OH-terminated amorphous HfO2 (6.7 OH nm⁻²), reaction O-[C3H9Si]* + GaMe3 → O-GaMe2* + [C3H9Si]Me (GaMe3 = trimethylgallium) at a full inhibitor layer of (dimethylamino)trimethylsilane (bound by SiMe3(NMe2) + H* → SiC3H9* + C2H7N; 2.5 per nm²), less one molecule per cell,, 1.19 nm² cell, gas at 10 Pa by transition-state theory on optB88-vdW//r2SCAN+rVV10 (remark: not checked against measurements; one patch of a glass that a learned potential made; with estimated vibrations) -> log10 of the surface reaction rate constant relative to the adsorbed state, k in s⁻¹, T = 250 °C -10.0
wurtzite CoO(0001) with 5.7 bridging OH per nm² (a model of cobalt's native oxide), reaction O-H* + Hf(NMe2)4 → O-Hf(NMe2)3* + HNMe2 (Hf(NMe2)4 = tetrakis(dimethylamido)hafnium) at a full inhibitor layer of bis(dimethylamino)dimethylsilane (bound by SiMe2(NMe2)2 + H* → SiC4H12N* + C2H7N; 2.8 per nm²), 1.40 nm² cell by rev-vdW-DF2//r2SCAN+rVV10 (remark: not checked against measurements; from a constrained structure, not a true saddle; this method nearly closes the oxide's gap) -> saddle-point energy relative to the isolated reactants 5.25 eV, activation barrier from the adsorbed state 5.82 eV
OH-terminated amorphous SiO2 (4.1 OH nm⁻²), MoO2Cl2 adsorbed on a full inhibitor layer of (dimethylamino)dimethyl(3,3,3-trifluoropropyl)silane (bound by SiMe2(C2H4CF3)(NMe2) + H* → SiC5H10F3* + C2H7N; 2.1 per nm²), less one molecule per cell,, 1.45 nm² cell by rev-vdW-DF2//r2SCAN+rVV10 (remark: not checked against measurements; one patch of a glass that a learned potential made; the slab has a lower form) -> adsorption energy for molecular (undissociated) adsorption, negative if favorable -0.62 eV
disordered RuO2 layer on Ru(0001), with 3.8 OH per nm² (a model of ruthenium's native oxide), HfCl4 adsorbed on a full inhibitor layer of 3-hexyne (bound by hexyne → C6H10*; 0.6 per nm²), 1.57 nm² cell by transition-state theory on optB88-vdW//r2SCAN+rVV10 (remark: not checked against measurements; its electronic state is in doubt; one patch of a glass that a learned potential made; with estimated vibrations) -> Arrhenius Ea for molecular desorption at 250 °C 2.30 eV, log10 of the rate coefficient for molecular desorption in s⁻¹ at 150 °C -8.7, log10 of the rate coefficient for molecular desorption in s⁻¹ at 250 °C -3.4, log10 of the rate coefficient for molecular desorption in s⁻¹ at 350 °C 0.1
clean Co(0001) surface, reaction C6H9* + H2 → hexyne + H* at a full inhibitor layer of 3-hexyne (bound by hexyne → C6H9* + ½ H2; 3.4 per nm²), 1.47 nm² cell by r2SCAN+rVV10 (remark: this method missed its lab check on layers' densities and losses) -> reaction energy from the separated reactants to the adsorbed products -0.97 eV, ΔE_rxn (separated reactants → separated products) 0.91 eV, ΔEr for non-interacting reactants going to non-interacting products, with the surface annealed 0.75 eV, desorption energy of the gaseous by-product 1.88 eV
bare Pt(111), reaction Ru(EtCp)(NC4H4) → Ru(NC4H4)* + EtCp* (Ru(EtCp)(NC4H4) = (ethylcyclopentadienyl)(pyrrolyl)ruthenium), 1.07 nm² cell by rev-vdW-DF2//r2SCAN+rVV10 (remark: not checked against measurements; its electronic state is in doubt) -> reaction energy from the separated reactants to the adsorbed products -2.27 eV
clean Cu(111) surface, dicarbonyl(cyclopentadienyl)cobalt adsorbed on a full inhibitor layer of butanethiol (bound by BuSH → C4H9S* + ½ H2; 6.1 per nm²), 1.48 nm² cell by transition-state theory on optB88-vdW//r2SCAN+rVV10 (remark: not checked against measurements; with estimated vibrations) -> log10 of the rate coefficient for molecular desorption in s⁻¹ at 150 °C 12.3
TiN (100), bare, reaction C4H10O3P* + H2 → BuPO3H2 + H* at a full inhibitor layer of butylphosphonic acid (bound by BuPO3H2 → PC4H10O3* + ½ H2; 5.6 per nm²), 1.78 nm² cell, gas at 10 Pa by transition-state theory on optB88-vdW//r2SCAN+rVV10 (remark: r2SCAN+rVV10 missed its lab check on layers' densities and losses) -> Arrhenius-form activation energy for release of the gaseous product from the surface at 250 °C 1.65 eV, lg(k_des/s⁻¹) for gaseous product desorption, T = 250 °C 6.7